Simulation summary

Within r²SCAN, Mn2Ir3Al2 in I4/mmm is found to have a mass density of 12.80 g cm⁻³, an energy relative to competing phases of 13 meV/atom, a cohesive energy of 5.77 eV atom⁻¹ and a DOS at the Fermi level of 0.18 per eV per atom.